Formula & Symmetry & System & Theory & Remark & Surface energy [J/m2] \\
\hline
AuKTe₂ & P4/mbm & (100) face, 8.0 Å thick layer & HSE06 & - & 0.1 \\
Y5AuTe4 & I4/m & (001) surface, 12.1 Å film & HSEsol & doubtful: it includes the strain energy of another functional's geometry & 0.6 \\
FeHf₂PtSb₂ & I4̄2d & (110) face, 4.4 Å thick layer & vdW-DF-cx & doubtful: it includes the strain energy of another functional's geometry & 1.9 \\
AlCoCu₂ & C2/m & (010) face, 8.1 Å thick layer & PBEsol & - & 2.2 \\
BaCeN₂ & P6₃/mmc & (112̄0) face, 9.1 Å thick layer & MACE-MPA-0 (machine-learned potential) & - & 0.6 \\
Au3AgIn5 & I-4m2 & (100) surface, 4.6 Å film & HSE06 & doubtful: it includes the strain energy of another functional's geometry & 0.6 \\
Al₃Co₂Hf₃Rh & P6̄2m & (101̄0) face, 5.9 Å thick layer & r²SCAN+rVV10 & - & 2.6 \\
Si₂TaTi & R3̄m & (112̄0) face, 5.4 Å thick layer & r2SCAN & - & 2.0 \\
Al₂Cu₃Hf₂Ni & P3m1 & (112̄0) face, 10.4 Å thick layer & r2SCAN & - & 2.1 \\
C₂Ta₃ & R3̄c & (101̄1) face, 9.0 Å thick layer & PET-OMAD-S (machine-learned potential) & - & 3.5 \\
BaGa₂Ni₂ & I4/mmm & (100) face, 6.2 Å thick layer & HSEsol & doubtful: it includes the strain energy of another functional's geometry & 1.0 \\
IrNb₈ & I4/mmm & (100) face, 4.8 Å thick layer & vdW-DF2 & doubtful: it includes the strain energy of another functional's geometry & 2.4 \\